DFT results

Ho2Fe12P7 (space group P-6) was studied in PBE, where its cell length a equals 8.942 Å and its unit-cell parameter c equals 3.636 Å.
Within HSE06+D4, AuSrAs (space group P63/mmc) ((10-10) biaxial strain, ε = -3%) is found to have a calculated E_g of 0.00 eV.
Within LDA, NbTe4 (space group P4/mcc) (remark: without LO-TO splitting) is found to have a top zone-centre optical mode of 232 cm⁻¹.
TiCdP2 (space group R3m) was studied in PET-OMAD-S (machine-learned potential), where its elastic modulus C44 equals 9.26 GPa, its ν_H equals 0.341, its longitudinal sound velocity v_l (polycrystalline) equals 3.823 km/s, its polycrystalline shear wave velocity equals 1.877 km/s and its Debye temperature from elastic constants equals 224.5 K.
Within PBE, Ga2B2N3P (space group Cm) (on the lattice of Al2B2N3P) is found to have a reciprocal of the direction-averaged inverse hole effective mass of 0.472 m₀.
Within revPBE, ordered Ge0.5Si0.5O2 (space group Cc) ((001) biaxial strain, ε = +1.6%) (remark: doubtful) is found to have a reciprocal of the direction-averaged inverse hole effective mass of 3.443 m₀.
Within PBE, ordered Hf0.5Zr1.5Cu (space group P2/m) (applied [001]–[010] shear of +3%) is found to have an average nearest-neighbor distance of 2.826 Å, a shortest Cu–X distance (X in the first shell) of 2.810 Å and a distance from copper to the furthest atom in its first coordination sphere of 3.264 Å.
Within HSE06, a sheet of BiSb3Se2Te4 is found to have a calculated E_g of 1.04 eV.